Simulation summary

With r²SCAN-D4/SMD//B3LYP-D4, we obtain for aqueous Ga-Sb scission with HCl as the etching species (Ga(OH)2(H2O)-SbH2 cluster for GaSb) (route starting with metal binding of the new group, in 1 M pre-associated etchant with 3 extra explicit solvent waters) (remark: this method missed its lab check; includes the metal's uptake of water; the metal may hold too few waters) a product-complex free energy at 25 °C, referenced to the free reactants of -28.8 kJ mol⁻¹. With ωB97X-D3(BJ), we obtain for gaseous SnH3F⁻ (doublet, anion of: fluorotrihydridotin) a length of the shortest bond between central Sn and ligand H of 1.747 Å, a maximum Sn–H distance (central atom to ligand) of 1.852 Å, a d(Sn–F) of 2.109 Å, a smallest F–Sn–H bond angle of 93 °, a largest ∠F–Sn–H of 163 ° and a smallest ∠(H–Sn–H) of 97 °. Calculations on the reaction HfCp2Me2 → Hf(C5H5)2Me* + Me* (HfCp2Me2 = bis(cyclopentadienyl)dimethylhafnium) at a full inhibitor layer of pyridine (bound by pyridine → C5H4N* + ½ H2; 4.7 per nm²), less one molecule per cell, on pristine W(110) (surface cell area 1.48 nm²) with optB88-vdW//r²SCAN+rVV10 (remark: not checked against measurements; an unconfirmed saddle) yield a transition-state energy relative to the separated reactants of 1.32 eV, a surface reaction barrier starting from the adsorbed state of 2.43 eV and an E_TS(inhibited) − E_TS(uninhibited), each at its best site of 2.88 eV. With transition-state theory on rev-vdW-DF2//r²SCAN+rVV10, we obtain for bis(ethylcyclopentadienyl)ruthenium adsorbed on a full inhibitor layer of CF3COOH (bound by CF3COOH → C2O2F3* + ½ H2; 5.6 per nm²) on bare (100) face of TiN (surface cell area 1.78 nm²) (remark: not checked against measurements; with estimated vibrations) an Arrhenius activation energy of molecular desorption at 250 °C of 0.58 eV, a log10[k_des,mol (s⁻¹)] at 150 °C of 11.3 and a log10[k_des,mol (s⁻¹)] at 250 °C of 12.6. With HSE06 on r²SCAN geometries, we obtain for the (11-20) prismatic stacking fault in ZnO [P6_3mc] (fault vector 1/2[1-101], fault spacing 31 Å) (remark: not checked against measurements; a shift away from the gap comes only from the repetition) a theoretical narrowing of the energy gap E_g of 0.007 eV, a ΔE_v relative to the perfect crystal of 0.021 eV and a CBM shift relative to the perfect crystal of 0.014 eV. Calculations on the elementary step *SiF → *F + *Si on Rh(211) with rev-vdW-DF2 (remark: this method missed its lab check) yield a transition-state energy relative to the adsorbed reactant of 1.75 eV. With ωB97M(2)//PBE0-D3(BJ), we obtain for the gas-phase reaction CH3C(CH2)NCH2 → CH3CCH + CH2NH (remark: not checked against measurements) a ΔH_rxn at 298 K of 142.5 kJ mol⁻¹. With HSE06 ΔSCF on r²SCAN+rVV10 geometries, we obtain for a Mo atom (in Cl3MoO; bonded to O and 3 Cl, and to O of the surface) of the adsorbed product of the step O-H* + MoOCl4 → O-MoOCl3* + HCl on silanol-terminated SiO2 (α-cristobalite, (101) face) with 4.9 single ≡Si–OH sites per nm² (surface coverage 0.61 nm⁻²) (remark: its lab check passed, but had no case like this; its calibration, in a metal, may not carry over; the product may have lower forms; less sure, as electrons probably drifted into a level that the hole pulls down; functionals disagree widely; less sure for a transition metal in a compound) a Mo 3d5/2 binding energy (referenced to the vacuum level of the adsorbate-free surface, calibrated to one measured line) of 240.36 eV. With HSE06 on r²SCAN+rVV10 geometries, we obtain for wurtzite ZnO with Be on 4.17% of the cation sites (stress-free, one quasi-random Zn46Be2O48 cell, uniform polarization reversal through the layered hexagonal structure) a theoretical energy band gap (at the transition state) of 2.86 eV. With r²SCAN+rVV10, we obtain for Co(acac)3 adsorbed on bare Cu(111) (coverage 0.67 × 10¹⁴ cm⁻², molecular state) (remark: partly dissociated, with a bond stretched by over 18%) a shortest Co_ads–Cu_surf bond distance of 2.60 Å, a shortest O_ads–Cu_surf bond distance of 2.02 Å, a largest change in Co-O bond length on adsorption of 2.262 Å, a largest change in C-O bond length on adsorption of 0.028 Å and a largest change in d(C–C) from the free to the adsorbed molecule of 0.020 Å. Calculations on Cu on Hf's site in Hf [P63/mmc] with r2SCAN (remark: not checked against measurements) yield a Cu defect formation energy (reference: elemental bulk Cu) of 0.67 eV. With LAK on r²SCAN geometries, we obtain for an O atom (bonded to 4 In; 3.49 Å from the defect) at interstitial H (charge -1; as H on metal; nearest metals In at 1.9 Å, In at 2.0 Å, Ga at 2.8 Å, Ga at 3.2 Å and In at 3.4 Å) in amorphous In-Ga-O with In:Ga = 3:1 (remark: such values missed their lab check; a learned potential made the glass; usually not the lowest form at this charge) a ¹⁷O C_Q of 1.53 MHz. With r²SCAN+rVV10, we obtain for NH3/hydroxylated m-HfO2(-111), OH density 2.3 nm⁻² terminal and 2.3 nm⁻² bridging (coverage 0.76 × 10¹⁴ cm⁻², molecular state) a distortion energy of the surface on adsorption of 0.21 eV, an adsorbate distortion energy of 0.01 eV, an E_int between the deformed adsorbate and surface of -1.69 eV, an E_c^nl contribution to E_ads of -0.17 eV, an adsorption-induced change in zero-point energy of 0.13 eV and a maximum adsorbate vibrational wavenumber (harmonic approximation) of 3573 cm⁻¹. With PBE0-D3(BJ) on r²SCAN+rVV10 geometries, we obtain for the reaction Si-O + HF → Si-F + H-O of one molecule with one Si-O bond in amorphous-phase Al2SiO5 (one reaction site chosen for a low transition state: 1.58 Å bond, attacked Si 4-fold coordinated by O, leaving O linked to 1 Si and 1 Al at 142° from the bond) (remark: a learned potential made the glass; the highest of 4 saddles; the H passes by way of another atom; the attacked bond doesn't fully break) a theoretical zone-center band gap of the transition-state supercell of 6.41 eV. Calculations on a Zn interstitial (Zn_i) in zinc-blende SiGe (ordered phase of the alloy, minimum-energy defect configuration at each q) with DD-r²SCAN (remark: not checked against measurements) yield a principal value of the isotropic elastic dipole tensor, P, for q = 0 (positive = expansive) of 7.2 eV. Calculations on hydroxylated β-Ga2O3(010), with 5.8 terminal OH and 5.8 bridging OH per nm², after replacing 2.9 OH per nm² by F (1.37 nm² cell) with r²SCAN+rVV10 yield a Q_Bader (mean, before modification) of surface Ga that ends up bonded to 1 added F of 2.00 e, an average Bader charge on surface Ga atoms with 1 added F, after surface modification of 2.04 e, a d_bb(Ga–O), mean over intact back bonds, before modification, surface Ga bonded to 1 added F of 1.939 Å and a mean Ga–O back-bond length after modification, intact back bonds of surface Ga bonded to 1 added F of 1.930 Å. Calculations on atomic Cl adsorbed on bare hexagonal La2O3(0001) (coverage of 0.83 nm⁻²) with ωB97M-V//r²SCAN+rVV10 (remark: not checked against measurements) yield an E_ad (negative values indicate attraction to the surface) of -1.45 eV and an adsorption energy per half Cl2 molecule consumed, free Cl2 as reference of -0.20 eV. With scalar-relativistic r²SCAN, we obtain for a pair of neutral As and Cs atoms in vacuum (lowest potential curve found, separated-atom asymptote set to zero) (remark: not checked against measurements) an interatomic potential energy U(r) at r = 0.3 Å of 10593.2 eV, an interatomic potential energy U(r) at r = 0.35 Å of 7199.4 eV, an interatomic potential energy U(r) at r = 0.4 Å of 5005.7 eV, an interatomic potential energy U(r) at r = 0.45 Å of 3524.2 eV, an interatomic potential energy U(r) at r = 0.5 Å of 2567.7 eV and an interatomic potential energy U(r) at r = 0.6 Å of 1465.9 eV. Calculations on perovskite SrTiO3 with 3 Ba for Sr in 4 formula units (lowest arrangement found, (001) film at -2% biaxial strain, space group P4mm) with PBEsol (remark: not checked against measurements; for one orientation of the dopants) yield a lowest optical phonon frequency at q = 0 (20-atom cell, no non-analytic correction) of 99 cm⁻¹ and a highest long-wavelength optical phonon frequency (20-atom cell, no longitudinal-transverse splitting) of 802 cm⁻¹. Calculations on a Zn atom (neighbours O at 1.90, 1.97, 2.05 and 2.06 Å; H at 1.78 Å; nearest metal Zn at 2.96 Å; 1.78 Å from the defect) at interstitial H (charge 0; as H on metal; nearest metals Zn at 1.8 Å, Zn at 1.8 Å, Ga at 3.1 Å, In at 3.1 Å and Zn at 3.2 Å) in a-In–Ga–Zn–O with cation ratio In:Ga:Zn = 1:1:4 with LAK on r²SCAN geometries (remark: a learned potential made the glass; the structure isn't a minimum in HSE06; the isotropic part lacks core polarization; this form is never the stable one in HSE06) yield a ⁶⁷Zn isotropic hyperfine parameter A_iso of -56.6 MHz, a ⁶⁷Zn hyperfine coupling A_xx (smallest-magnitude principal value) of -41.6 MHz, an intermediate-magnitude principal value of the ⁶⁷Zn hyperfine tensor of -53.8 MHz and a ⁶⁷Zn HFC tensor principal value of greatest magnitude of -74.3 MHz. With r²SCAN+rVV10, we obtain for a Co atom (bonded to 6 C, and to Si of the surface) of intact adsorbed CoCp(CO)2 on clean Si(100)-p(2×2) surface with asymmetric dimers (surface coverage 0.85 nm⁻²) (remark: partly dissociated, with a bond stretched by over 18%) a smallest bonded Co–C distance of 1.75 Å, a largest bonded Co–C distance of 2.08 Å, a Co–Si bond length to the surface of 2.32 Å and a z coordinate relative to the highest non-hydrogen atom of the slab without adsorbate of 2.1 Å. With r²SCAN with HSE06 band edges + a polaron self-interaction correction, we obtain for Ca on the Si site (Ca_Si) in α-Si3N4 (6c Wyckoff site, 4 N neighbors at an average of 1.74 Å, chemical potentials referenced to the elemental phases (Δμ_i = 0)) (remark: not converged with the cell's size; not checked against measurements) a formation energy with the Fermi level at midgap of 3.31 eV and a stable charge state q at midgap E_F of -1 e. Calculations on a surface Mo atom (bonded to 10 Mo, and to 2 C and O of the adsorbate; 0.3 Å above the adsorbate-free surface's top heavy atom) beside the adsorbed product of the step W(CO)5* → W(CO)4* + CO* (earlier: W(CO)6 dissociates at its bond to CO) on bare Mo(110) (coverage 0.89 per nm²) with r²SCAN on r²SCAN+rVV10 geometries (remark: the product may have lower forms) yield a Q_Bader of Mo (ground state) of 0.69 e and a Bader atomic charge q(Mo) in the core-hole final state, hole charge counted of 0.22 e. Calculations on the non-dissociated 60° dislocation in AlSb [F-43m] (Burgers vector 1/2⟨110⟩, line along ⟨110⟩, glide plane (111), core structure: glide set, with a 5/7 ring and a single period, dipole array with cores 21 Å apart) with dielectric-dependent r²SCAN hybrid on r²SCAN geometries (remark: the same calculation in HSE06 missed its lab check) yield a highest occupied level relative to the bulk VBM, over both cores (bulk band gap 1.92 eV) of 0.23 eV and a lowest unoccupied level relative to the bulk VBM (over both cores, bulk band gap 1.92 eV) of 1.33 eV.